Simulation summary

With r2SCAN+rVV10, we obtain for InSb$_{2}$Se$_{4}$Cl (C2/m) an In 5s electron count per atom (filled states) of 1.0, an In 5s-band center vs. VBM (occupied states) of -5.91 eV, an In 5p electron count per atom (filled states) of 1.5, a Sb 5s electron count per atom (filled states) of 1.9, a Sb 5s-band center vs. VBM (occupied states) of -8.22 eV and a Sb 5p electron count per atom (filled states) of 2.5.

With DFT (r2SCAN), we obtain for Y2Pt5Cu2Au (P4/mbm) an Au 5d electron count per atom (filled states) of 9.6 and an occupied Au 5d band centre relative to E$_{F}$ of -4.38 eV.

With DFT (r2SCAN), we obtain for CaP5 (P21/m) a P 3p electron count per atom (filled states) of 3.6 and an occupied P 3p band centre relative to E$_{F}$ of -3.94 eV.

Calculations on La$_{2}$InGaSe$_{5}$ (Cmc2$_{1}$) with r2SCAN+rVV10 yield a La 5d electron count per atom (filled states) of 1.8, a La 4f electron count per atom (filled states) of 0.2, a La 4f-band center vs. VBM (occupied states) of -2.01 eV, an In 5s electron count per atom (filled states) of 1.8, an In 5s-band center vs. VBM (occupied states) of -2.84 eV and an In 5p electron count per atom (filled states) of 1.0.

Calculations on Ca$_{7}$In$_{3}$O$_{2}$ (Cmmm) with DFT (r2SCAN) yield an In 5s electron count per atom (filled states) of 1.5, an occupied In 5s band centre relative to E$_{F}$ of -5.24 eV, an In 5p electron count per atom (filled states) of 3.4, an occupied In 5p band centre relative to E$_{F}$ of -1.20 eV, an O 2p electron count per atom (filled states) of 5.4 and an occupied O 2p band centre relative to E$_{F}$ of -4.79 eV.

Calculations on PtCu$_{4}$Ga (P$\bar{3}$m1) with DFT (r2SCAN) yield a Ga 4p electron count per atom (filled states) of 2.8 and an occupied Ga 4p band centre relative to E$_{F}$ of -4.24 eV.

With DFT (r2SCAN), we obtain for Cu2Cr3TaS8 (Pm) a Cu 3d electron count per atom (filled states) of 9.7, an occupied Cu 3d band centre relative to E$_{F}$ of -2.27 eV, a Cr 3d electron count per atom (filled states) of 4.8, an occupied Cr 3d band centre relative to E$_{F}$ of -2.65 eV, a Ta 5d electron count per atom (filled states) of 3.6 and a S 3p electron count per atom (filled states) of 4.6.

With DFT (r2SCAN), we obtain for Ba3AgZn (C2/m) a Ba 5p electron count per atom (filled states) of 6.0, an occupied Ba 5p band centre relative to E$_{F}$ of -14.60 eV, an Ag 4d electron count per atom (filled states) of 9.9, an occupied Ag 4d band centre relative to E$_{F}$ of -4.88 eV, a Zn 3d electron count per atom (filled states) of 10 and an occupied Zn 3d band centre relative to E$_{F}$ of -7.38 eV.

Calculations on YRhZn (P-62m) with DFT (r2SCAN) yield an Y 4d electron count per atom (filled states) of 2.2, an occupied Y 4d band centre relative to E$_{F}$ of -2.54 eV, a Rh 4d electron count per atom (filled states) of 8.6, an occupied Rh 4d band centre relative to E$_{F}$ of -2.40 eV, a Zn 3d electron count per atom (filled states) of 10 and an occupied Zn 3d band centre relative to E$_{F}$ of -7.26 eV.

With r2SCAN+rVV10, we obtain for C$_{3}$H$_{8}$N$_{10}$O$_{4}$ (P$\bar{1}$) a C 2p electron count per atom (filled states) of 2.1, a C 2p-band center vs. VBM (occupied states) of -5.50 eV, a H 1s electron count per atom (filled states) of 0.5, a H 1s-band center vs. VBM (occupied states) of -6.93 eV, an O 2p electron count per atom (filled states) of 4.3 and an O 2p-band center vs. VBM (occupied states) of -3.60 eV.

With DFT (r2SCAN), we obtain for PbErCuSe$_{3}$ (Pnma) a Se 4p electron count per atom (filled states) of 4.7 and a Se 4p-band center vs. VBM (occupied states) of -2.82 eV.

Calculations on C$_{2}$H$_{6}$Ag$_{2}$N$_{12}$ (C2/c) with r2SCAN+rVV10 yield an Ag 4d electron count per atom (filled states) of 9.8, an Ag 4d-band center vs. VBM (occupied states) of -2.59 eV, a C 2p electron count per atom (filled states) of 1.7, a C 2p-band center vs. VBM (occupied states) of -5.86 eV, a N 2p electron count per atom (filled states) of 3.3 and a N 2p-band center vs. VBM (occupied states) of -5.34 eV.

Calculations on Ti$_{2}$Mo$_{4}$In$_{3}$C$_{3}$ (C2/c) with DFT (r2SCAN) yield an In 5p electron count per atom (filled states) of 2.2, an occupied In 5p band centre relative to E$_{F}$ of -3.53 eV, a C 2p electron count per atom (filled states) of 3.2 and an occupied C 2p band centre relative to E$_{F}$ of -5.05 eV.

Calculations on Rb2CeCu3Te5 (C2/m) with r2SCAN+rVV10 yield a Rb 4p electron count per atom (filled states) of 6.0, an occupied Rb 4p band centre relative to E$_{F}$ of -11.42 eV, a Ce 5d electron count per atom (filled states) of 2.2, a Ce 4f electron count per atom (filled states) of 1.3, an occupied Ce 4f band centre relative to E$_{F}$ of -0.37 eV and a Cu 3d electron count per atom (filled states) of 9.8.

Calculations on Ni$_{2}$AlO$_{4}$ (Imma) with r2SCAN+U yield a Ni 3d electron count per atom (filled states) of 8.1, an occupied Ni 3d band centre relative to E$_{F}$ of -3.60 eV, an Al 3p electron count per atom (filled states) of 0.6, an occupied Al 3p band centre relative to E$_{F}$ of -5.24 eV, an O 2p electron count per atom (filled states) of 5.1 and an occupied O 2p band centre relative to E$_{F}$ of -3.98 eV.

Calculations on YOF (Pnma) with DFT (r2SCAN) yield an Y 4d electron count per atom (filled states) of 1.1, an Y 4d-band center vs. VBM (occupied states) of -2.57 eV, an O 2p electron count per atom (filled states) of 4.9, an O 2p-band center vs. VBM (occupied states) of -1.37 eV, a F 2p electron count per atom (filled states) of 5.6 and a F 2p-band center vs. VBM (occupied states) of -3.94 eV.

Calculations on K$_{4}$MgU$_{3}$N$_{8}$ (R$\bar{3}$m) with DFT (r2SCAN) yield a N 2p electron count per atom (filled states) of 3.9 and a N 2p-band center vs. VBM (occupied states) of -1.69 eV.

Calculations on MnFe$_{8}$ (I4/mmm) with DFT (r2SCAN) yield a Mn 3d electron count per atom (filled states) of 5.5, an occupied Mn 3d band centre relative to E$_{F}$ of -3.81 eV, a Fe 3d electron count per atom (filled states) of 6.8 and an occupied Fe 3d band centre relative to E$_{F}$ of -2.57 eV.

With DFT (r2SCAN), we obtain for Rb$_{2}$NpTa$_{3}$O$_{12}$ (R$\bar{3}$m) a Ta 5d electron count per atom (filled states) of 2.3, a Ta 5d-band center vs. VBM (occupied states) of -3.48 eV, an O 2p electron count per atom (filled states) of 4.8 and an O 2p-band center vs. VBM (occupied states) of -2.23 eV.

Calculations on CsAgHgTe$_{2}$ (C2/m) with r2SCAN+rVV10 yield a Te 5s electron count per atom (filled states) of 1.9, a Te 5s-band center vs. VBM (occupied states) of -11.20 eV, a Te 5p electron count per atom (filled states) of 4.9 and a Te 5p-band center vs. VBM (occupied states) of -2.34 eV.

Calculations on NiRh$_{4}$Ir$_{2}$Pt$_{2}$ (C2/m) with DFT (r2SCAN) yield a Ni 3d electron count per atom (filled states) of 8.7, an occupied Ni 3d band centre relative to E$_{F}$ of -2.19 eV, a Rh 4d electron count per atom (filled states) of 8.2, an occupied Rh 4d band centre relative to E$_{F}$ of -3.04 eV, an Ir 5d electron count per atom (filled states) of 7.8 and an occupied Ir 5d band centre relative to E$_{F}$ of -3.81 eV.

Calculations on Ni$_{2}$RhCu$_{5}$ (Pbam) with DFT (r2SCAN) yield a Ni 3d electron count per atom (filled states) of 8.9, an occupied Ni 3d band centre relative to E$_{F}$ of -1.39 eV, a Rh 4d electron count per atom (filled states) of 8.5, an occupied Rh 4d band centre relative to E$_{F}$ of -2.63 eV, a Cu 3d electron count per atom (filled states) of 9.8 and an occupied Cu 3d band centre relative to E$_{F}$ of -2.88 eV.

Calculations on Cs3CuCl5 (I422) with r2SCAN+U+rVV10 yield a Cs 5p electron count per atom (filled states) of 6.0, a Cs 5p-band center vs. VBM (occupied states) of -6.18 eV, a Cu 3d electron count per atom (filled states) of 9.3, a Cu 3d-band center vs. VBM (occupied states) of -3.51 eV, a Cl 3p electron count per atom (filled states) of 5.7 and a Cl 3p-band center vs. VBM (occupied states) of -1.23 eV.

Calculations on Ag2AlTeSe4 (P1) with r2SCAN+rVV10 yield an Ag 4d electron count per atom (filled states) of 9.8, an occupied Ag 4d band centre relative to E$_{F}$ of -3.80 eV, an Al 3p electron count per atom (filled states) of 1.7, a Te 5s electron count per atom (filled states) of 1.9, an occupied Te 5s band centre relative to E$_{F}$ of -11.30 eV and a Te 5p electron count per atom (filled states) of 3.6.

With r2SCAN+U, we obtain for Rb4NpI7 (C2/m) a Rb 4p electron count per atom (filled states) of 6.0, a Rb 4p-band center vs. VBM (occupied states) of -10.35 eV, a Np 6d electron count per atom (filled states) of 1.9, a Np 5f electron count per atom (filled states) of 4.2, a Np 5f-band center vs. VBM (occupied states) of -0.55 eV and an I 5p electron count per atom (filled states) of 5.5.

With r2SCAN+rVV10, we obtain for C$_{10}$H$_{12}$I$_{8}$N$_{2}$Te (C2/c) a Te 5s electron count per atom (filled states) of 2.0, a Te 5s-band center vs. VBM (occupied states) of -11.56 eV, a Te 5p electron count per atom (filled states) of 3.1, a Te 5p-band center vs. VBM (occupied states) of -4.20 eV, an I 5p electron count per atom (filled states) of 5.2 and an I 5p-band center vs. VBM (occupied states) of -1.42 eV.

Calculations on MgZr$_{2}$C (P6$_{3}$/mmc) with DFT (r2SCAN) yield a Zr 4d electron count per atom (filled states) of 3.0, an occupied Zr 4d band centre relative to E$_{F}$ of -2.08 eV, a C 2p electron count per atom (filled states) of 3.3 and an occupied C 2p band centre relative to E$_{F}$ of -3.23 eV.

With r2SCAN+rVV10, we obtain for KInI2 (P4/mmm) a K 3p electron count per atom (filled states) of 6.0, a K 3p-band center vs. VBM (occupied states) of -14.24 eV, an In 5s electron count per atom (filled states) of 1.9, an In 5s-band center vs. VBM (occupied states) of -3.48 eV, an In 5p electron count per atom (filled states) of 1.0 and an I 5p electron count per atom (filled states) of 5.5.

Calculations on EuUTe4 (Imm2) with r2SCAN+rVV10 yield a Eu 5d electron count per atom (filled states) of 1.7, a Eu 4f electron count per atom (filled states) of 6.7, an occupied Eu 4f band centre relative to E$_{F}$ of -0.31 eV, a U 6d electron count per atom (filled states) of 2.6, a U 5f electron count per atom (filled states) of 2.9 and an occupied U 5f band centre relative to E$_{F}$ of -0.80 eV.

With DFT (r2SCAN), we obtain for Mg$_{3}$Zr$_{2}$Pt$_{2}$ (R$\bar{3}$m) a Zr 4d electron count per atom (filled states) of 3.4, an occupied Zr 4d band centre relative to E$_{F}$ of -2.34 eV, a Pt 5d electron count per atom (filled states) of 9.0 and an occupied Pt 5d band centre relative to E$_{F}$ of -4.00 eV.

With r2SCAN+rVV10, we obtain for Rb$_{2}$Se$_{3}$ (Cmc2$_{1}$) a Rb 4p electron count per atom (filled states) of 6.0, a Rb 4p-band center vs. VBM (occupied states) of -10.82 eV, a Se 4p electron count per atom (filled states) of 4.6 and a Se 4p-band center vs. VBM (occupied states) of -2.21 eV.

With r2SCAN+U+rVV10, we obtain for TlBaCrCl$_{6}$ (P$\bar{3}$1c) a Tl 6s electron count per atom (filled states) of 2.0, a Tl 6s-band center vs. VBM (occupied states) of -3.01 eV, a Tl 6p electron count per atom (filled states) of 0.7, a Ba 5p electron count per atom (filled states) of 6.0, a Ba 5p-band center vs. VBM (occupied states) of -11.46 eV and a Cr 3d electron count per atom (filled states) of 4.4.